Simulation summary

| Crystal | Symmetry | System | Method | Remark | Formation energy [eV per atom] |
|---|---|---|---|---|---|
| C3 Hf1 Ta1 V1 | No. 107 | - | r2SCAN+D3(BJ) | - | -0.7 |
| Sb1 Sc1 Se2 Te1 | No. 8 | isolated sheet, 1L | rVV10 | - | -0.8 |
| Cd2 La3 Li1 Pd3 | No. 38 | - | OFR2 | doubtful: it includes the strain energy of another functional's geometry | -0.6 |
| ordered MoS0.5Te0.5Se | No. 6 | - | r2SCAN-L | doubtful: it includes the strain energy of another functional's geometry | -0.6 |